DFT results

r²SCAN with a full core hole predicts that an O atom (neighbours Ga at 1.82 Å (which has 4 O), Ga at 1.91 Å (4 O), Ga at 1.92 Å (4 O); 1.72 Å from the defect) at an O vacancy (charge +2; the missing O was bonded to 2 Ga and 1 Zn; nearest metals Ga at 1.8 Å, Zn at 2.3 Å, Ga at 2.4 Å, Ga at 3.1 Å and Ga at 3.1 Å) in a-Ga-Zn-O (cation ratio Ga:Zn = 2:1) (remark: such values missed their lab check; a learned potential made the glass) has a change in oxygen K-edge X-ray absorption onset energy from that of the same atom without the defect of 0.33 eV and a shift of the intensity-weighted mean energy of the O K-edge absorption vs. the same atom with the defect absent of 0.07 eV.

r²SCAN ΔSCF on r²SCAN+rVV10 geometries gives a surface Mo atom (bonded to 10 Mo, and to 2 C and Co of the adsorbate; 0.2 Å above the adsorbate-free surface's top heavy atom; one of 3 alike) beside intact adsorbed CoCp2 on clean Mo(110) (surface concentration Γ = 0.89 nm⁻²) (remark: its lab check passed, but had no case like this; partly dissociated, with a bond stretched by over 18%) a Mo 3d5/2 BE (vs. E_F, one-point calibration to experiment) of 227.79 eV, a binding energy offset of the molybdenum 3d5/2 photoemission peak from the substrate's own peak of -0.10 eV, a Mo 3d5/2 XPS shift due to initial-state effects, measured from the substrate's own peak of 0.02 eV and a final-state component of the Mo 3d5/2 CLS (referenced to the substrate line) of -0.12 eV.

HSE06 hybrid DFT predicts that Fe on Si's site in zinc-blende SiGe [F-43m] (an ordered alloy, charge -1, spin 5/2, about Td symmetry) (remark: the ground state is unsure) has a spin population summed over all Fe atoms of 3.89 electrons, a spin population summed over all Ge atoms of 0.65 electrons and a spin population summed over all Si atoms of 0.46 electrons.

r²SCAN+rVV10 predicts that a C atom (in C4H10Ga; bonded to 2 H, C and Ga; C-C 1.53 Å, C-Ga 1.99 Å) of the adsorbed product of the step O-H* + GaEt3 → O-GaEt2* + C2H6 on hydroxylated (010) face of beta-Ga2O3 bearing 5.8 terminal and 5.8 bridging OH groups per square nanometer (surface concentration Γ = 0.73 nm⁻²) (remark: the product may have lower forms) has a bond length d(C-H) of 1.10 angstrom and a height h above the top non-H atom of the adsorbate-free slab of 1.5 angstrom.

ωB97X-D3(BJ) predicts that the saddle point for the gas-phase InCl3 + BBr3 → InBrCl2 + BBr2Cl ligand-exchange reaction (singlet pathway, elementary step 2 of 2) has an abs(ν_imag) of 106 cm-1 and a Hirshfeld group charge Q of the atoms originating from the first reactant of 0.08 e.

PBEsol on HSE06 geometries predicts that C on O's site next to Ge on Zr's site in monoclinic ZrO2 [P21/c] (charge -1, spin 1/2, on the O site with 4 Zr at a mean 2.21 Å, about C1 symmetry, nucleus: Zr with 6 O at 2.05 to 2.30 Å and 1 C at 2.37 Å, 2.37 Å from the atom with the most spin) (remark: this charge is never the stable one; the isotropic part is numerically unsure by about 3 MHz; the isotropic part lacks core polarization) has an a_iso(⁹¹Zr) of -54.7 MHz.

transition-state theory with Eckart tunneling on PBE0-D3(BJ)//ωB97X-D3(BJ) gives the gas-phase ligand exchange RhCl3 + SiH2I2 → RhCl2I + SiH2ClI (remark: not checked against measurements; a ground state's spin is unsure; needs a change of spin, so may be far slower; overstated, as the saddle lies below the reactants) a common logarithm of the limiting high-pressure second-order rate constant in cm³/(molecule·s) at 100 °C via the singlet pathway of -9.7, a common logarithm of the limiting high-pressure second-order rate constant in cm³/(molecule·s) at 200 °C via the singlet pathway of -9.9, a common logarithm of the limiting high-pressure second-order rate constant in cm³/(molecule·s) at 300 °C via the singlet pathway of -10.7 and a common logarithm of the limiting high-pressure second-order rate constant in cm³/(molecule·s) at 400 °C via the singlet pathway of -11.4.

r²SCAN+rVV10 gives WCl5/hydroxylated bixbyite Y2O3(111), bridging OH density 3.1 nm⁻² (undissociated, 0.52 molecules/nm²) (remark: at best metastable, as a reacted form is lower in r2SCAN+rVV10; a bond of the surface opens) a total Bader charge summed over the adsorbate atoms, net of nuclear charge of -0.56 e, an adsorption-induced change in vacuum level, ΔE_vac of 1.28 eV and an adsorbate spin magnetic moment from Hirshfeld partitioning (absolute value) of 1.01 Bohr magnetons.

PBEsol on HSE06 geometries predicts that the Si_{Ge}–Hf_{Ge} center in quartz-type GeO2 (charge +1, spin 1/2, about C1 symmetry, nucleus: O with 1 Ge at 1.74 Å and 1 Hf at 1.91 Å, 3.1 Å from the atom with the most spin) (remark: HSE06, which gave the structure, may spread the hole too far) has an isotropic hyperfine parameter a for ¹⁷O of -2.87 MHz, an electron–nuclear dipolar coupling constant T for ¹⁷O (A∥ = A_iso + 2T) of -10.0 MHz, an electric quadrupole interaction constant eQV_zz/h of O-17 of -4.42 MHz and a spin-up minus spin-down electron count in the atom's Voronoi cell of 0.066 electrons.

r2SCAN meta-GGA gives the Li_{i} defect in ZrSi2 [Cmcm, No. 63] (remark: not checked against measurements) a Li defect formation energy (reference: elemental bulk Li) of 0.85 eV.

r²SCAN ΔSCF gives an In atom (with a share of the trapped electrons; neighbours O at 2.09, 2.19, 2.21 and 2.57 Å; nearest metal In at 2.74 Å; 1.56 Å from the defect) at an O vacancy with one H 3.9 Å away (charge -1; as H on metal; the missing O was bonded to 2 In and 1 Ga; the metals nearest to the vacant site are In at 1.6 Å, In at 2.0 Å, In at 2.9 Å, In at 3.5 Å and Ga at 3.5 Å) in underdense amorphous InGaZnO4 of density 5.24 g/cm³ (remark: not checked against measurements; a learned potential made the glass; metals trap two of the electrons, and in HSE06 such forms are almost never as stable as charge +1; without the cell's charged background, about 0.2 eV higher per unit of positive charge) an In 3d core-level binding energy shift relative to the In average in the defect-free film of -0.24 eV.

r2SCAN meta-GGA gives InAs [F-43m, No. 216] (under uniaxial compression along [100], all other stress components relaxed) a lateral strain ε_lat parallel to [010] at 24% axial shortening of 10.1 %, a lateral strain ε_lat parallel to [010] at 26% axial shortening of 11.0 %, a lateral strain ε_lat parallel to [010] at 28% axial shortening of 11.9 % and a lateral strain ε_lat parallel to [010] at 30% axial shortening of 12.8 %.